First-principles data

- ordered Mg0.5Zn0.5Se (R3m, no. 160): LDA energy of formation -0.9 eV per atom
- InGaAsSb (Pmm2, no. 25): PET-OMAD-S (machine-learned potential) energy of formation -0.1 eV per atom
- WMoAl10 (P312): GGA-PBEsol (remark: doubtful: it includes the strain energy of another functional's geometry) energy of formation -0.2 eV per atom
- SbVSe4 (P-6m2, no. 187): LDA (remark: doubtful: it includes the strain energy of another functional's geometry) energy of formation -0.2 eV per atom
- PbSnZr2O6 (P4/mmm, no. 123): SevenNet-l3i5 (machine-learned potential) energy of formation -2.3 eV per atom
- MgMnSe2 (Cm): PET-OMat-S (machine-learned potential) energy of formation -0.8 eV per atom
- Ti4Co7Al6 (Im-3m, no. 229): MACE-MPA-0 (machine-learned potential) energy of formation -0.4 eV per atom
- ScPb2PS6 (Fm-3m, no. 225): PET-MAD-S 1.6 (machine-learned potential) energy of formation -0.5 eV per atom